Computed values

r2SCAN + defect scattering theory predicts that a Si_i center in niobium disilicide (P6222) (remark: not checked against measurements; another form has nearly the same energy) has an average residual resistivity per at.% over crystal directions, dilute limit of 50.3 μΩ cm per at.%, a Δρ0,a/c in the dilute limit of 61.1 μΩ cm per at.% and a specific residual resistivity along the c axis (dilute limit) of 28.9 μΩ cm per at.%.

DFT (LDA) predicts that AlN:Hf,C (rock salt, Hf cation fraction 4.17%, C anion fraction 4.17%) (fully relaxed Al46Hf2C2N46 supercell, one special quasi-random structure) (remark: the same calculation in r2SCAN+rVV10 missed its lab check) has an energy difference from the wurtzite phase, E − E_wurtzite of 194.9 meV per formula unit.

PBE0-D3(BJ)//ωB97X-D3(BJ) predicts that gaseous LuI (name: lutetium monoiodide) (remark: not checked against measurements; includes a large, rough spin-orbit shift; more diffuse functions might bind the anion more; probably a little low, as the bonds to iodine come out too short) has an anion vertical electron detachment energy (VEDE) of 0.53 eV.

B3LYP-D4/C-PCM predicts that the first transition state in the aqueous oxidation of the Si-Ge bond of SiH(GeH3)2-GeH3 (a cluster model of SiGe) by peracetic acid (3 further explicit waters, etchant at 1 mol/L, multistep oxidation; at this point: Si-O forms and 2 H transfers) has a r(Si–Ge_leaving) of 2.404 angstrom, an imaginary-mode frequency νi (magnitude) of 80 cm-1, a Si-O distance (forming bond) of 2.117 angstrom and an attack angle relative to the bond to the leaving group of 80 degrees.

RPBE predicts that calcium fluoride (Fm-3m) (cubic fluorite phase, [100] tensile loading, zero lateral and shear stresses) (remark: the same calculation in r2SCAN missed its lab check; in r2SCAN an instability sets in before the peak) has an ideal tensile strength (first maximum of the true stress) of 32.0 GPa.

HSE06 on r2SCAN+rVV10 geometries gives a 4-layer stack of InSe in AbbA BccB CbbC BccB stacking (sites lettered from the bottom, anions in capitals) (remark: not checked against measurements) a layer 1 character of the conduction-band minimum (bottom layer = 1) of 19 %, a layer 2 character of the conduction-band minimum (bottom layer = 1) of 31 %, a layer 3 character of the conduction-band minimum (bottom layer = 1) of 31 % and a layer 4 character of the conduction-band minimum (bottom layer = 1) of 19 %.

transition-state theory on rev-vdW-DF2//r2SCAN+rVV10 gives the reaction H2 → H* + H* on amorphous WO3 with 4.1 OH per nm² (a model of tungsten's native oxide) (1.46 nm² cell, gas at 10 Pa) (remark: r2SCAN+rVV10 missed its lab check on barriers; one patch of a glass that a learned potential made; the product can fall back, so it assumes a further step that takes 1 s; with estimated vibrations) a log10(net TOF / s⁻¹) at 150 °C, without competing reactions of -22.8, a log10(net TOF / s⁻¹) at 250 °C, without competing reactions of -20.4, a log10(net TOF / s⁻¹) at 350 °C, without competing reactions of -18.8 and a log10(net TOF / s⁻¹) at 450 °C, without competing reactions of -17.6.

r2SCAN+rVV10 predicts that a 180° ferroelectric domain wall lying in the (21-30) plane of wurtzite MgS (IDB* structure, kink-kink separation 2.5 cells, kink-mediated wall motion using the existing kinks, ε_biax = -3% (⊥ polar axis)) (remark: not checked against measurements; small changes of the gap are unreliable) has a calculated Eg (of a single domain, on the supercell's k-mesh) of 4.2 eV, a calculated Eg (with the walls, on the supercell's k-mesh) of 4.3 eV, a valence band edge relative to the single-domain value of -0.02 eV and a CBO relative to a single domain of 0.03 eV.